Calculated properties

MACE-MPA-0 (machine-learned potential) predicts that ordered In₀.₅Ga₀.₅Te (space group I4/mcm) (-1.5% uniaxial strain along [100]) has an E_strain of 0.537 meV per atom and a uniaxial stress (tension positive) of -0.370 GPa. r2SCAN meta-GGA gives ordered Sc₀.₇₅Al₀.₂₅N (space group Cmmm) (remark: without LO-TO splitting) a highest phonon wavenumber at q = 0 (without LO–TO splitting) of 710 cm^-1. GGA-PBEsol gives Lu3ScB8 (space group P6/mmm) (-1% biaxial strain in the (11-20) plane) a volume of 10.4 A^3/atom. PET-OMAD-S (machine-learned potential) gives MgZn₅S₃Te₃ (space group P3m1) a formation enthalpy of -0.59 eV/atom. HSE12s predicts that Zr₃In (space group P6₃/mmc) has an elastic stiffness constant C33 of 204.4 GPa, an elastic stiffness constant C44 of 50.58 GPa, an isotropic Poisson ratio (VRH) of 0.291, a polycrystalline P-wave velocity of 4.853 km/s, a transverse elastic wave velocity in the polycrystal of 2.634 km/s and a θD from the mean sound velocity of 309.9 K. SevenNet-0 (machine-learned potential) gives Li₂Hg₂PSb (space group R3m) (on the lattice of Li2Cd2PSb) a lowest zone-center optical phonon frequency (negative if imaginary) of 26.02 cm^-1. PET-OMAD-S (machine-learned potential) gives In2AlGaAs2Sb2 (space group Pm) (+1.5% biaxial strain in the (001) plane) a lowest zone-center optical phonon frequency (negative if imaginary) of 41.97 cm^-1. r²SCAN+SOC gives Sc3InYN5 (space group Imm2) a computed smallest valence-to-conduction band gap at the same k-point of 1.112 eV. HISS gives RuCo₂Ni₂ (space group R3̄m) (-0.8% biaxial strain in the (0001) plane) (remark: doubtful) an E_strain of 1.521 meV per atom and an average in-plane normal stress (+ tensile, − compressive) of -2.215 GPa. GGA-PBEsol gives Cd4HgSeTe4 (space group I-4) an average electron effective mass of 0.03 mₑ. r2SCAN meta-GGA gives MgY₄Se₇ (space group Cm) a θD from the mean sound velocity of 280.0 K. HISS predicts that tau-MnAl (-0.5% uniaxial strain along [100]) (remark: doubtful) has an E_strain of 0.258 meV per atom and a uniaxial stress (tension positive) of -0.820 GPa. MACE-MPA-0+D3(BJ) (machine-learned potential) gives Cd₂SiGeN₄ (space group I4̄) a formation enthalpy of -0.41 eV/atom. PET-MAD-S 1.6 (machine-learned potential) predicts that CsMgBeBr₅ (space group P1) has a volume of 33.2 A^3/atom. r2SCAN meta-GGA predicts that MgCdInBi (space group Pmmm) has a maximum distance from Cd to its first-shell neighbors of 3.449 Å. HISS gives ZnGe₄O₉ (space group C2) (remark: without LO-TO splitting) a highest phonon wavenumber at q = 0 (without LO–TO splitting) of 988 cm^-1. DFT-LDA gives In₄Al₂NSb₂As₃ (space group Pm) (remark: doubtful: it includes the strain energy of another functional's geometry) a formation enthalpy of -0.14 eV/atom. r²SCAN+SOC gives ordered PbSi₁.₅Ge₁.₅ (space group Cm) (remark: doubtful: it includes the strain energy of another functional's geometry) a formation enthalpy of 0.24 eV/atom. r2SCAN meta-GGA predicts that Ag2CdSiSeTe3 (space group Cm) (-1.2% biaxial strain in the (100) plane) (remark: without LO-TO splitting) has a highest phonon wavenumber at q = 0 (without LO–TO splitting) of 381 cm^-1. DFT-LDA gives TaSi₂ (space group Cmcm) a density of electronic states g(E) within roughly 0.2 eV on either side of the Fermi level of 0.400 states/eV per atom. GAM gives ordered Hf₀.₂₅Ti₀.₇₅O₂ (space group P2/m) a volume of 11.3 A^3/atom. PET-OMAD-S (machine-learned potential) predicts that TiCu₃ (space group Pmmn) (remark: without LO-TO splitting) has a highest phonon wavenumber at q = 0 (without LO–TO splitting) of 268 cm^-1. HSEsol predicts that ZrSn2S5Se (space group P3m1) (on the lattice of TiSn2S5Se) has a computed smallest valence-to-conduction band gap at the same k-point of 1.950 eV. r²SCAN+D3(BJ) gives Ga₃Al₂N₄P (space group R3m) a formation enthalpy of -0.82 eV/atom.